Computed values

Task: estimate the HISS result for CoGa₂MgRh₄ (#123) (+2.4% [001]/[110] shear strain).
Answer: magnetization M 0.40 μB/atom